Computed values

Task: estimate the r2SCAN+U result for TlUV2O8 in P-3m1.
Answer: size of the spin moment per uranium atom with spin-orbit interaction included 0.83 Bohr magnetons and net spin moment with SOC 0.93 μB per formula unit